At the PBEsol+SOC level, a substitutional titanium impurity at the plutonium site in PuCl3 (plutonium trichloride) [P6_3/m] (1 in every 6 substituted) (remark: doubtful) shows a density of states N(E) averaged over approximately EF ± 0.4 eV of 1.310 states/eV per atom.
At the DFT (r2SCAN) level, a substitutional tin impurity at the titanium site (site 1 of 4) in Ti4V3C3N4 [R3m] (with 25% tin) shows a lattice constant a of 3.026 Å, a unit-cell parameter c of 51.73 Å, an average distance from the dopant site to its 6 nearest neighbors of 2.272 Å and an atomic volume change ΔΩ/Ω0 of 4.659 %.
According to DFT (r2SCAN), a substitutional gold impurity at the platinum site (site 1 of 2) in Ti3Pt2NiSi3 [P3m1] (1 in every 8 substituted) has a lattice constant a of 4.083 Å, a unit-cell parameter c of 10.02 Å, an average distance from the dopant site to its 8 nearest neighbors of 2.571 Å and an atomic volume change ΔΩ/Ω0 of 0.459 %.
At the HSEsol level, a neutral antimony-on-gallium antisite (next to 2 P and 2 Sb) in In3Ga3P2Sb4 [Cm] (simulation box of 36 atoms) shows a density of states N(E) averaged over approximately EF ± 0.4 eV of 0.044 states/eV per atom.
At the DFT (r2SCAN) level, Mg4Rh2Ag3 [P-3m1] shows a volume of 16 Å^3/atom.
According to DFT (r2SCAN), a (0 0 1)-oriented LaZrCu surface [Cmcm] (4.9 Å thin film) has a surface formation energy of 1.2 J/m^2.
According to vdW-DF2, a (11-20)-oriented Cd3Hg2S2Te3 surface [R3m] (4.4 Å thin film) has a VBM depth below vacuum of 5.4 eV.
According to hybrid DFT (HSE06), a (0 1 0)-oriented Ti6TaIn5 surface [Cmmm] (6.6 Å thin film) has an E_vac − EF of 4.4 eV.
According to hybrid DFT (HSE06), a (100) film of Rb2NbO3F (about 10 Å thick) has a computed minimum direct band gap of 2.542 eV.
At the DFT (PBEsol) level, a neutral vacancy on the silicon sublattice (site 3 of 4) in Sn4Si4CGe7 [Pm] (simulation box of 32 atoms) shows a density of states N(E) averaged over approximately EF ± 0.4 eV of 0.220 states/eV per atom.
According to r2SCAN+D3(BJ)-ATM, the (110) surface of MgZrPd2 [Fm-3m] (6.9 Å film) (remark: doubtful) has a density of states N(E) averaged over approximately EF ± 0.2 eV of 0.712 states/eV per atom.
At the r2SCAN+D3(BJ) level, the (100) surface of Sc5SiS5 [C2/m] (16.5 Å film) shows an E_vac − EF of 3.7 eV.
According to hybrid DFT (HSE06), H substituting for O in BaCu2O2 [I41/amd] (1 in 12) (remark: doubtful: it includes the strain energy of another functional's geometry) has a substitutional energy of 4.7 eV.
At the hybrid DFT (HSE06) level, a neutral vacancy on the scandium sublattice (site 3 of 4) in Y3Sc4InN8 [R3m] (simulation box of 48 atoms) (remark: doubtful: the moment doesn't fit the electron count, so bands are partly filled on this k-mesh) shows a computed width of the largest electronic gap close to EF of 1.044 eV, a computed energy separation between the highest filled and lowest empty states of 0.000 eV, a total magnetic moment per cell of 2.5 μ_B and a highest spin moment of any atom of 0.480 μ_B.
At the r2SCAN+D3(BJ) level, a nanosheet of BiSbSeTe2 shows a computed width of the largest electronic gap close to EF of 0.900 eV and a computed energy separation between the highest filled and lowest empty states of 0.900 eV.
According to r2SCAN+rVV10, Pt2Co3Rh5Ni6 [Fmm2] (remark: doubtful: it includes the strain energy of another functional's geometry) has an enthalpy of formation of 0.0 eV atom⁻¹.
According to rVV10, a nanosheet of Re2SSe2Te [P-1] (1 layer thick) has an enthalpy of formation of -0.2 eV atom⁻¹.
At the DFT (PBEsol) level, PbSnS2 [Pmmn] shows an enthalpy of formation of -0.5 eV atom⁻¹.
At the AM05 level, La4GeP2Se [P2/m] shows a density of states N(E) averaged over approximately EF ± 0.4 eV of 0.339 states/eV per atom.
At the hybrid DFT (HSE06) level, a neutral vacancy on the oxygen sublattice (site 2 of 4) in CuInW2O8 [P2] (simulation box of 24 atoms) shows a mean radial displacement of the defect's first coordination shell (positive outward) of 0.059 Å and a maximum change in position of a host atom of 0.336 Å.
According to DFT (PBEsol), S substituting for Br (next to 2 Ca) in Rb2CaBr4 [C2/m] (1 in 20) has a total magnetic moment per cell of 1 μ_B.
According to hybrid DFT (HSE06), a (10-10)-oriented Ti3Co2Ga3 surface [P-62m] (11.4 Å thin film) has an E_vac − EF of 4.1 eV.
At the r2SCAN+D3(BJ) level, a substitutional lithium impurity at the cadmium site in Cd2GeAs4 [Pnma] (1 in every 8 substituted) shows a substitutional energy of -0.5 eV.
At the PET-OMat-S (machine-learned potential) level, BaSrCd2 [R3m] (remark: doubtful: it relaxed to a cell whose proportions differ from the given one's by over 8%) shows a volume of 44 Å^3/atom.